DFT results

compound, space group, method, shear modulus (VRH average) [GPa], E_VRH [GPa], C11 [GPa], C12 [GPa], C13 [GPa], C33 [GPa]
TiTa₂Mo₆, "P3̄1m, #162", EAM (force field), 97.65, 255.7, 358.2, 155.9, 153.6, 368.4
ordered Hf₀.₇₅Zr₀.₂₅Fe, "P4/mmm, #123", PET-OMat-S (machine-learned potential), 78.94, 204.3, 316.8, 88.83, 89.67, 316.2